SrLaInO4 (I4mm) | DFT-PBEsol | formation enthalpy: -2.55 eV/atom